First-principles data

[r²SCAN+rVV10 with independent particles and HSE06's gap, where absorption reaches 1 per μm] Ag2 Be1 Ge1 Te4 in #82, gap: HSE06, wavelength: 589, thickness: 500 (remark: by direct transitions alone, 0.35 eV above the indirect gap): photon energy at α = 1 × 10⁴ cm⁻¹ = 1.36 eV
[r²SCAN+D4] Se2S2Cl2 in C2/c: magnetic moment per atom = 0.00 μB per atom